DFT results

| compound | space group | system | method | remark | result |
|---|---|---|---|---|---|
| Cs2LiAlCl6 | #225 | at p = 1.5 GPa | r2SCAN+D4 | without LO-TO splitting | top zone-centre optical mode 344 cm^-1 |
| Rh2AgZn3 | #123 | - | hybrid DFT (HSE06) | - | mean density of states in a window of roughly ±0.2 eV centred on EF 0.194 states/eV per atom; Voigt–Reuss–Hill shear modulus 63.50 GPa; E_Hill 165.0 GPa; stiffness matrix element C11 195.0 GPa; stiffness matrix element C12 117.2 GPa; stiffness matrix element C13 102.2 GPa |
| CaYPt2 | #123 | - | DFT (r2SCAN) | without LO-TO splitting | top zone-centre optical mode 234 cm^-1 |
| Hf2ZnN | #166 | (0001) biaxial strain, ε = -1.2% | PET-OMat-S (machine-learned potential) | without LO-TO splitting | top zone-centre optical mode 537 cm^-1 |
| SnTaNbS6 | #8 | - | DFT (r2SCAN) | doubtful | electron effective mass 0.65 m_0 |
| CaScZnGa | F-43m | - | DFT (r2SCAN) | - | calculated Eg 0.00 eV |
| PbHgS2 | #38 | - | rVV10 | - | cell volume per atom 25.7 Å³/atom |
| K2GeClBr3 | #71 | at the lattice parameters of Rb2GeClBr3 | SCAN | - | calculated Eg (direct) 1.434 eV |